Simulation summary

[r2SCAN + SOC] C8H10ClNO3 (P-1, #2): magnitude of the valence-band spin splitting = 0.00 meV, valence-band spin-splitting coefficient α = 0.00 eV Å, spin splitting Δ_CB = 0.00 meV, conduction-band spin-splitting coefficient α = 0.00 eV Å
[r2SCAN+rVV10] La2SnTe (R-3m, #166): ρλ figure of merit along the worst transport axis = 130 ×10⁻¹⁶ Ω m²
[r2SCAN+rVV10] Zr3TaS8 (R-3m, #166) (remark: metallic, and in good metals electrons carry most of the heat): Pugh's ratio B/G = 1.80, longitudinal wave velocity = 3.99 km/s, transverse sound velocity = 2.25 km/s, Debye velocity = 2.50 km/s, Debye temperature θ_D = 265 K, minimum lattice thermal conductivity κ_min = 0.60 W m-1 K-1
[r²SCAN] Rb2Sn(OH)6 (R-3, #148): enthalpy of formation = -1.4 eV per atom
[r2SCAN+rVV10] Ru(SO4)2 (C2/m, #12): linear pressure coefficient of E_g = -22.4 meV/GPa, computed volume deformation potential of the band gap a_V = 0.39 eV, computed rate of change of the minimum vertical gap with the natural logarithm of volume = -0.01 eV, normalized volume derivative of the magnetic moment, (V/M)(dM/dV) = 0.06, bulk modulus B = 17.5 GPa
[r²SCAN] KNa2Zn2F7 (I4/mmm, #139): NN Zn–F separation = 1.96 Å, NN Na–F separation = 2.17 Å, NN K–F separation = 2.84 Å
[r²SCAN] Ac2FeN3 (Immm, #71): hole effective mass along the c axis = 0.78 m₀, hole effective mass along the a axis = 1.3 m₀, hole effective mass along the b axis = 2.9 m₀
[r2SCAN+rVV10] Ba2Sn3Bi4 (P-1, #2): stiffness coefficient c44 = 12.7 GPa, stiffness coefficient c55 = 1.8 GPa, stiffness coefficient c66 = 34.3 GPa, stiffness coefficient c14 = 1.1 GPa, stiffness coefficient c15 = 0.1 GPa, stiffness coefficient c16 = -0.3 GPa
[r2SCAN+rVV10] C6H6N4Ni (Pbcn, #60): NN C–H separation = 1.08 Å, NN C–N separation = 1.33 Å, NN Ni–N separation = 1.87 Å
[r²SCAN] Ba2Pt6AlGe (C2/m, #12): average Bader charge of Ba = 1.38 e, average Bader charge of Pt = -0.88 e, average Bader charge of Al = 2.01 e, average Bader charge of Ge = 0.49 e
[r2SCAN+U] MnTa2(P2O7)3 (P21/c, #14): 3d orbital population per Mn atom (occupied states) = 5.1, manganese 3d band centre (filled states only, valence band top at zero) = -1.69 eV, 5d orbital population per Ta atom (occupied states) = 2.3, tantalum 5d band centre (filled states only, valence band top at zero) = -7.02 eV, 3p orbital population per P atom (occupied states) = 1.0, phosphorus 3p band centre (filled states only, valence band top at zero) = -7.28 eV
[r²SCAN] V2Co4Ni3 (C2/m, #12): saturation magnetization = 0.62 T, spin polarisation at the Fermi level = -49 %
[r2SCAN + SOC] C7H16F3NO3S (P-1, #2): magnitude of the valence-band spin splitting = 0.00 meV, valence-band spin-splitting coefficient α = 0.00 eV Å, spin splitting Δ_CB = 0.00 meV, conduction-band spin-splitting coefficient α = 0.00 eV Å
[r2SCAN+rVV10] NiPtTe2 (R3m, #160): dip position in the reflection spectrum = 420 nm, R_min at the reflectivity dip = 40 %
[r2SCAN shifted to the HSE06 gap] Pr2ZrS5 (Pnma, #62): a-axis refractive index at 589 nm = 3.03, refractive index at 589 nm for light polarized along b = 3.17, index of refraction along c at a wavelength of 589 nm = 3.01
[r²SCAN] BaGaSi (P63/mmc, #194): dip position in the reflection spectrum = 700 nm, R_min at the reflectivity dip = 34 %
[r²SCAN] PbCu2O2 (C2/c): 6s orbital population per Pb atom (occupied states) = 1.7, lead 6s band centre (filled states only, valence band top at zero) = -7.00 eV, 6p orbital population per Pb atom (occupied states) = 1.2, lead 6p band centre (filled states only, valence band top at zero) = -4.09 eV, 3d orbital population per Cu atom (occupied states) = 9.6, copper 3d band centre (filled states only, valence band top at zero) = -1.71 eV
[r²SCAN] AuGaSi (C2/m, #12): reflectivity at 450 nm = 55 %, reflectivity at 550 nm = 60 %, reflectivity at 633 nm = 61 %, reflectivity at 650 nm = 61 %
[r²SCAN] Ni5PdZn6 (Cmmm, #65): cell volume per atom = 12 Å3/atom
[r2SCAN+U] Ba2Ce(CO3)3F (P21/m): Ce magnetic moment = 0.95 μB
[r²SCAN] BaMgAg4Zn2 (R-3m): imaginary part of the dielectric constant due to interband transitions at 0.5 eV = 101, imaginary part of the dielectric constant due to interband transitions at 0.75 eV = 58, imaginary part of the dielectric constant due to interband transitions at 1 eV = 33, imaginary part of the dielectric constant due to interband transitions at 1.25 eV = 25, imaginary part of the dielectric constant due to interband transitions at 1.5 eV = 18, imaginary part of the dielectric constant due to interband transitions at 2 eV = 7.2
[r²SCAN] Ca2AlTaO6 (P4mm, #99): m_n* parallel to the (001) plane = 1.7 m₀, electron mass parallel to the c-axis = 0.49 m₀
[HSE] Fe2VAl (P4/mmm): computed E_g = 0.0 eV
[r²SCAN] Sr2LaBiO6 (R-3, #148): NN Bi–O separation = 2.11 Å, NN La–O separation = 2.38 Å, NN Sr–O separation = 2.51 Å
[r²SCAN] Sc6PdP2Se3 (C2/m, #12): Fermi-level DOS projected onto Sc 3d orbitals (per eV per Sc atom) = 0.82, Fermi-level DOS projected onto Pd 4d orbitals (per eV per Pd atom) = 0.099, Fermi-level DOS projected onto P 3p orbitals (per eV per P atom) = 0.051, Fermi-level DOS projected onto Se 4p orbitals (per eV per Se atom) = 0.065
[r²SCAN] MgCu5Ga2 (P4/mmm, #123): average Bader charge of Mg = 1.60 e, average Bader charge of Cu = -0.29 e, average Bader charge of Ga = -0.07 e
[r²SCAN] Pd6InAs (P4/mmm, #123): stiffness coefficient c11 = 202 GPa, stiffness coefficient c12 = 154 GPa, stiffness coefficient c13 = 144 GPa, stiffness coefficient c33 = 211 GPa, stiffness coefficient c44 = 61.7 GPa, stiffness coefficient c66 = 63.9 GPa
[r2SCAN+rVV10] FrAlCl4 (Pnma, #62): convex hull distance ΔE_hull = 0.0 meV atom⁻¹, calculated density = 3.39 g/cc, SOC-corrected formation energy = -2.123 eV per atom
[r²SCAN] Mg2GeS4 (Pnma): electron mass parallel to the c-axis = 0.52 m₀, electron effective mass m_e* along the b direction = 0.57 m₀, effective mass of electrons along the crystallographic a axis = 0.90 m₀
[r2SCAN+rVV10] TbFe(CN)6·4H2O (Cmcm, #63): electron effective mass for density of states calculations = 4.8 m₀, effective DOS N_c (T = 300 K) = 2.7e+20 cm⁻³, energy difference from the first conduction band to the next with the same spin = 3.34 eV, hole effective mass m_p* = 6.3 m₀, hole density-of-states effective mass = 5.3 m₀, VB effective density of states at room temperature = 3.1e+20 cm⁻³
[r²SCAN] HfCrGe (P-62m): Hf magnetic moment = -0.27 μB, Cr magnetic moment = 2.40 μB
[r²SCAN] Sc2CuIn (Fm-3m): CIE L* = 73, CIELAB a* = 1, color parameter b* = 7, C* value in CIELAB color space = 7